First-principles data

r2SCAN meta-GGA gives inverse spinel magnesium orthostannate in Imma, orthorhombic a rigidity modulus of 75 GPa and a Young's modulus of 192 GPa.
r2SCAN meta-GGA gives Hf7Ir2N6 in R-3m, rhombohedral a rigidity modulus of 135 GPa and a Young's modulus of 344 GPa.
r2SCAN+rVV10 gives HfTa5O8(PO4)2(P2O7)F3 in P-1, triclinic a rigidity modulus of 56 GPa and a Young's modulus of 121 GPa.
DFT (PBEsol) gives Ta5Rh29Pt6 in P-6m2, hexagonal a rigidity modulus of 140 GPa and a Young's modulus of 361 GPa.
r2SCAN+rVV10 predicts that VS2 in R-3m has a rigidity modulus of 11 GPa and a Young's modulus of 28 GPa.
r2SCAN meta-GGA predicts that TlCuZn7Be7S16 in R3m, rhombohedral has a rigidity modulus of 42 GPa and a Young's modulus of 108 GPa.
r2SCAN meta-GGA predicts that BaCaAl4Si4O16 in P-1, triclinic has a rigidity modulus of 33 GPa and a Young's modulus of 85 GPa.
r2SCAN meta-GGA gives U2AlC in P63/mmc, hexagonal a rigidity modulus of 58 GPa and a Young's modulus of 144 GPa.
DFT (PBEsol) gives NaMg11Hf11TiB48 in P6/mmm a rigidity modulus of 144 GPa and a Young's modulus of 343 GPa.
r2SCAN meta-GGA gives HfFe in Pm-3m, cubic a rigidity modulus of 85 GPa and a Young's modulus of 216 GPa.
r2SCAN+rVV10 gives K9Hg5TlTe5 in P42/m a rigidity modulus of 11 GPa and a Young's modulus of 27 GPa.
r2SCAN meta-GGA gives GaSeI in I41/a, tetragonal a rigidity modulus of 5 GPa and a Young's modulus of 12 GPa.
r2SCAN+rVV10 predicts that PdSeS in P21, monoclinic has a rigidity modulus of 22 GPa and a Young's modulus of 57 GPa.
r2SCAN meta-GGA gives molybdenum sesquisulfide in P21/m, monoclinic a rigidity modulus of 65 GPa and a Young's modulus of 163 GPa.
r2SCAN meta-GGA gives CuAl2PN4 in Pmn21 a rigidity modulus of 119 GPa and a Young's modulus of 302 GPa.
r2SCAN+rVV10 gives Y2TeSe in P63/mmc, hexagonal a rigidity modulus of 41 GPa and a Young's modulus of 105 GPa.
r2SCAN meta-GGA gives Ba4V2O8Te in Cc a rigidity modulus of 19 GPa and a Young's modulus of 49 GPa.
r2SCAN+rVV10 predicts that MgHg2Se3 in Imm2, orthorhombic has a rigidity modulus of 14 GPa and a Young's modulus of 38 GPa.
r2SCAN+rVV10 gives MgVS2 in R-3m, rhombohedral a rigidity modulus of 60 GPa and a Young's modulus of 147 GPa.
r2SCAN meta-GGA gives Fe5Co4 in I4/mmm, tetragonal a rigidity modulus of 112 GPa and a Young's modulus of 282 GPa.
r2SCAN+rVV10 gives Rb8Ce2GdTaS12 in C2, monoclinic a rigidity modulus of 20 GPa and a Young's modulus of 51 GPa.
r2SCAN meta-GGA predicts that half-Heusler hafnium nickel tin has a rigidity modulus of 86 GPa and a Young's modulus of 215 GPa. Measurements on it find a shear modulus of 65.9 GPa (half-Heusler, isotropic polycrystal, printed as c44, RUS) and a Young's modulus of 161.1 GPa (half-Heusler, polycrystal, RUS).
r2SCAN meta-GGA predicts that Sc6V21C26 in Fm-3m, cubic has a rigidity modulus of 192 GPa and a Young's modulus of 466 GPa.
r2SCAN meta-GGA gives SrNd2Ga2O7 in P42/mnm, tetragonal a rigidity modulus of 75 GPa and a Young's modulus of 194 GPa.